Computed values

Within HSE06-D3(BJ)//r2SCAN+rVV10, the reaction BH* → B* + H* (decomposition of an adsorbed fragment; the group's H moves to a surface Si atom that is bonded to its site) bridging neighbouring atoms of two dimers in one row (Si and Si) on otherwise clean Si(001)-(2×1) surface (2.36 nm² cell) (remark: r2SCAN+rVV10 missed its lab check on barriers; a higher saddle may lie on the way; a spin crossing wasn't calculated; a state with two lone dangling bonds may have a lower, spin-polarized form; its electronic state is in doubt; the surface rearranged as it relaxed) is found to have an activation energy of 2.21 eV and a ΔE‡_rev of 1.60 eV.

Within HSE06-D3(BJ)//r2SCAN+rVV10, the reaction O-Hf(NEtMe)3* + MeNH2 → O-Hf(NHMe)(NEtMe)2* + HNEtMe (co-reactant's ligand exchange; following O-H* + Hf(NEtMe)4 → O-Hf(NEtMe)3* + HNEtMe; the grafted Hf is bonded to one O and one OH of the surface) on α-cristobalite SiO2(101) surface with a single-silanol density of 4.9 nm⁻² (1.63 nm² cell) (remark: r2SCAN+rVV10 missed its lab check on barriers; a barrierless path may exist; a lower path may exist) is found to have an energy barrier measured from the adsorbed state of 1.09 eV and a transition-state energy relative to the separated reactants of 0.28 eV.